DFT results

formula, space group, method, heat of formation [eV atom⁻¹]
Ga4CuIr3La2, P-4m2, r2SCAN, -0.70